Simulation summary

rev-vdW-DF2 predicts that WCrS2Se2 [P3m1] (+1.12% shear strain between [11-20] and [0001]) has an average distance from each atom to its closest neighbor of 2.402 Å, a shortest center-to-vertex distance in the S coordination polyhedron of 2.314 Å and a first-shell S bond distance (max.) of 2.412 Å. DFT-PBE predicts that WAsBi [Pmn21, no. 31] (at the lattice parameters of WSbBi) (remark: doubtful: the cells may differ in a second way, such as a distortion that only some of them made, so their differences needn't come from the stated change) has an average distance from each atom to its closest neighbor of 2.615 Å and an average nearest-neighbor distance at the 3-coordinate As site of 2.507 Å. DFT-PBEsol gives Al2Cu [P-3m1, no. 164] (uniaxial strain ∥ [1-100]: +1.5%, transverse dimensions constant) an average distance from each atom to its closest neighbor of 2.552 Å, a shortest center-to-vertex distance in the Cu coordination polyhedron of 2.552 Å and a first-shell Cu bond distance (max.) of 2.880 Å. DFT (LDA) predicts that an ultrathin sheet of In3GaSe3S (both in-plane lattice constants changed by -2.4%) has an average distance from each atom to its closest neighbor of 2.479 Å, a thickness t measured between outermost atomic centres of 5.301 Å and a first-shell S bond distance (max.) of 2.499 Å. DFT-PBE gives α-sodium aluminate (at the lattice parameters of CuAlO2) an average distance from each atom to its closest neighbor of 1.909 Å and an average nearest-neighbor distance at the 2-coordinate Na site of 1.939 Å. DFT-PBEsol gives CdHgSTe [P3m1, no. 156] ((0001)-plane biaxial strain: +2%, cell clamped out of plane) an average distance from each atom to its closest neighbor of 2.635 Å, a shortest center-to-vertex distance in the Te coordination polyhedron of 2.793 Å and a first-shell Te bond distance (max.) of 2.832 Å. DFT-PBEsol predicts that In4Al2Sb2PN3 [Pm, no. 6] (at the lattice parameters of Ga4Al2Sb2PN3) has an average distance from each atom to its closest neighbor of 2.174 Å and an avg. 1NN shell distance (In site) of 2.370 Å. DFT-PBE gives BiSi2NbO8 [I-4m2, no. 119] (uniaxial strain ∥ [001]: +2.25%, transverse dimensions constant) an average distance from each atom to its closest neighbor of 1.758 Å, a shortest center-to-vertex distance in the O coordination polyhedron of 1.650 Å and a first-shell O bond distance (max.) of 1.673 Å.